clean TiN(100), reaction SiMe3(NHSiMe3) → SiMe3* + NHSiMe3* (SiMe3(NHSiMe3) = hexamethyldisilazane), 1.16 nm² surface unit cell / rev-vdW-DF2//r2SCAN+rVV10 (remark: r2SCAN+rVV10 missed its lab check on barriers; crowded by its periodic images) / reaction barrier from the adsorbed state 1.39 eV / E_TS relative to the separated reactants 0.62 eV
amorphous SiO2 with 4.1 OH per nm², carrying the product of O-H* + MoCp2H2 → O-MoH(C5H5)2* + H2, reaction MoH(C5H5)2* + H2 → MoH2(C5H5)* + CpH, 1.45 nm² cell / HSE06-D3(BJ)//r2SCAN+rVV10 (remark: not checked against measurements; from a constrained structure, not a true saddle; one patch of a glass that a learned potential made; the precursor's own reaction is doubtful; the slab has a lower form) / reaction barrier from the adsorbed state 1.95 eV / E_TS relative to the separated reactants 1.79 eV
amorphous Al2O3, reaction Al-O + H2S → Al-SH + H-O of one molecule with one Al-O bond, at the bond with the lowest transition state found / rev-vdW-DF2 on r2SCAN+rVV10 geometries (remark: barely checked against measurements; a learned potential made the glass; probably about 0.2 eV too low, to judge by coupled cluster on molecules; the search is unsure in glasses with a metal; the molecule may have easier ways to react; the attacked bond doesn't fully break; a higher saddle may lie on the way) / activation energy relative to the molecule's lowest-energy state next to the bond 0.33 eV
otherwise clean Si(001)-2×1, with its top layer of Ge, reaction GeH3* → GeH2* + H* (decomposition of an adsorbed fragment; the group's H moves to a surface Ge atom that is three or more bonds from its site, and its Ge atom bonds to a surface Ge atom that is two bonds from its site) at the two atoms of one dimer (Ge-GeH3 and Ge-H), 2.36 nm² cell / rev-vdW-DF2//r2SCAN+rVV10 (remark: r2SCAN+rVV10 missed its lab check on barriers; a state with two lone dangling bonds may have a lower, spin-polarized form) / activation energy barrier (E_a) 1.04 eV / reverse reaction barrier 0.79 eV
a-HfO2 with an OH site density of 6.7 sites/nm², reaction MoO2Cl2 → MoO2Cl* + Cl*, 1.19 nm² surface unit cell / optB88-vdW//r2SCAN+rVV10 (remark: r2SCAN+rVV10 missed its lab check on barriers; a higher saddle may lie on the way; one patch of a glass that a learned potential made; other bonds change too; the saddle may be that of another motion) / reaction barrier from the adsorbed state 0.18 eV / E_TS relative to the separated reactants -1.52 eV
a-Ta2O5 with an OH site density of 4.7 sites/nm², reaction O-H* + HfCp(OMe)3 → O-Hf(C5H5)(OMe)2* + MeOH (HfCp(OMe)3 = (cyclopentadienyl)trimethoxohafnium), 1.27 nm² surface unit cell / HSE06-D3(BJ)//r2SCAN+rVV10 (remark: r2SCAN+rVV10 missed its lab check on barriers; includes a rearrangement of the surface; one patch of a glass that a learned potential made; the slab has a lower form) / reaction barrier from the adsorbed state 0.62 eV
amorphous SiO2 with one OH group to six Si (modelled as Si36O75H6), reaction Si-O + HCl → Si-Cl + H-O of one molecule with one Si-O bond, at the bond with the lowest transition state found / rev-vdW-DF2 on r2SCAN+rVV10 geometries (remark: barely checked against measurements; the glass is a bond-switching model; probably about 0.2 eV too low, to judge by coupled cluster on molecules; a higher saddle may lie on the way) / activation energy relative to the molecule's lowest-energy state next to the bond 1.05 eV
bare C54-TiSi2(001), reaction Mo(cht)(CO)3 → Mo(cht)(CO)2* + CO* (Mo(cht)(CO)3 = tricarbonyl(cycloheptatriene)molybdenum), 1.57 nm² cell / RPBE//r2SCAN+rVV10 (remark: r2SCAN+rVV10 missed its lab check on barriers; a lower, reacted state exists; a structure isn't fully relaxed; includes a rearrangement of the surface; its electronic state is in doubt; other bonds change too; the adsorbed molecule has a nearly broken bond; the slab has a lower form) / reaction barrier from the adsorbed state 0.18 eV
Cu2O(100) with 5.6 bridging OH per 100 Å² (model for the native oxide on copper), reaction O-H* + Ru(PhEt)(Et-chd) → O-Ru(Et-chd)(PhEt·H)* (Ru(PhEt)(Et-chd) = (1-ethyl-1,4-cyclohexadiene)(ethylbenzene)ruthenium), 1.43 nm² surface unit cell / rev-vdW-DF2//r2SCAN+rVV10 (remark: r2SCAN+rVV10 missed its lab check on barriers; a lower path may exist; crowded by its periodic images) / reaction barrier from the adsorbed state 1.66 eV
otherwise H-covered InN(0001), reaction NH3(g) + CH3* → NH2* + CH4(g) (exchange with a surface group; the molecule's H atom bonds to the surface group's C atom, and the rest of the molecule stays on the surface) at a surface In atom, H on three top atoms in four, a neighbouring In bears H, 1.30 nm² cell / rev-vdW-DF2//r2SCAN+rVV10 (remark: not checked against measurements) / energy barrier measured from the adsorbed state 1.36 eV / E_TS relative to separated reactants -0.05 eV / reverse barrier from the adsorbed products 0.98 eV
clean (110) facet of W, reaction Ru(EtCp)(NC4H4) → Ru(EtCp)* + NC4H4* (Ru(EtCp)(NC4H4) = (ethylcyclopentadienyl)(pyrrolyl)ruthenium), 1.13 nm² surface unit cell / RPBE//r2SCAN+rVV10 (remark: r2SCAN+rVV10 missed its lab check on barriers; a higher saddle may lie on the way; crowded by its periodic images; the adsorbed molecule has a nearly broken bond) / reaction barrier from the adsorbed state 0.94 eV
β-Si3N4(0001) with 6.0 Cl and 6.0 NH per nm², etch step (*N)2(*NH)SiCl + HF(g) + HF(g) → (*N)2(*NH)SiF + HCl(g) + HF(g) (HF replacing Cl, with a second HF as the proton's relay), 1.50 nm² cell / HSE06-D3(BJ)//r2SCAN+rVV10 with a CCSD(T) cluster correction (remark: r2SCAN+rVV10 missed its lab check on barriers) / activation energy E_a with respect to the adsorbed reactant state 1.95 eV / TS energy relative to isolated reactants 1.47 eV / reverse barrier from the adsorbed products 2.45 eV
clean (110) facet of Mo, reaction ZnEt2 → C4H9Zn* + H* (by C-H scission; ZnEt2 = diethylzinc) at a full inhibitor layer of aniline (bound by aniline → C6H6N* + ½ H2; 2.6 per nm²), 1.54 nm² surface unit cell / rev-vdW-DF2//r2SCAN+rVV10 (remark: not checked against measurements; its electronic state is in doubt; the inhibitors move aside, over an unknown barrier) / reaction barrier from the adsorbed state 2.11 eV
AlN(10-10), with one F on each top Al and one H on each top N, etch step *AlF + *NH + HF(g) → *AlF-F + *NH-H (HF splitting its H-F bond over AlF and NH), 0.93 nm² cell / rev-vdW-DF2//r2SCAN+rVV10 (remark: not checked against measurements) / activation energy E_a with respect to the adsorbed reactant state 1.67 eV / TS energy relative to isolated reactants 1.21 eV / activation energy of the reverse reaction 0.22 eV
otherwise bare InP(001)(2×4) mixed-dimer surface, reaction CH3* + H* → CH4(g) (recombinative desorption) at the two atoms of one dimer (In-CH3 and P-H), surface cell area 2.77 nm² / r2SCAN+rVV10 (remark: this method missed its lab check on barriers) / activation energy barrier (E_a) 1.54 eV / reverse barrier from the adsorbed products 1.78 eV
hydroxylated bixbyite In2O3(111), with 3.4 bridging OH per nm², reaction O-ZnEt* + H2O → O-Zn(OH)* + C2H6 (co-reactant's ligand exchange; following O-H* + ZnEt2 → O-ZnEt* + C2H6; the grafted Zn is bonded to one O and one OH of the surface), 1.78 nm² cell / RPBE//r2SCAN+rVV10 (remark: r2SCAN+rVV10 missed its lab check on barriers) / energy barrier measured from the adsorbed state 1.60 eV / E_TS relative to separated reactants 1.13 eV / reverse barrier from the adsorbed products 1.05 eV